{"compound": "cesium lead iodide CsPbI3", "space_group": "Pm-3m", "system": "same cell size and shape as CsPbBr3", "method": "MACE-MPA-0 (machine-learned potential)", "polycrystalline shear modulus in the Voigt-Reuss-Hill approximation [GPa]": 8.48, "Young's modulus E in the Hill approximation [GPa]": 23.34, "C11 [GPa]": 68.24, "C12 [GPa]": 13.04, "C44 [GPa]": 2.74, "Poisson's ratio (Voigt–Reuss–Hill average)": 0.376}